Calculated properties

crystal  system  functional  remark  +1/0 trap level above the valence band edge of 4H-SiC [eV]  0/-1 trap level above the valence band edge of 4H-SiC [eV]
P substituting for C close to the interface between SiO2 and 4H-SiC(11-20)  2.1 Å into the 4H-SiC from interface 1  HSE  one site in one model; this method missed its lab check  1.38  2.31